Formula; Space group; Method; m_e* [m_e]
Mg4O7Te; #146; HSE; 1.65
In2Li2SSe4Zn; #8; GGA-PBEsol; 0.17